First-principles data

crystal & space group & case & theory & hole conductivity effective mass (directional harmonic mean) [m0] \\
\hline
LiMg6GaO8 & P4/mmm & +2% uniaxial strain along [110] & MS2 & 1.446 \\